First-principles data

Within r²SCAN, AuRbClF<sub>2</sub> in C2/m (remark: doubtful) is found to have an electron band mass of 5.03 m₀.
Within r²SCAN, ordered Cd<sub>0.5</sub>Mg<sub>0.5</sub>Se<sub>0.25</sub>Te<sub>0.75</sub> in Pmm2 is found to have an electron band mass of 0.16 m₀.